Calculated properties

HfNi₂Sn₂Zr [Pm] by r2SCAN shifted to the HSE06 gap => n_∞ 4.42, high-frequency dielectric constant 19.5, n(589 nm) 4.26, Δn(λ → ∞) 0.001, optical anisotropy Δn (589 nm) 0.034, lowest photon energy with direct absorption coefficient α_dir ≥ 1 μm⁻¹ 1.23 eV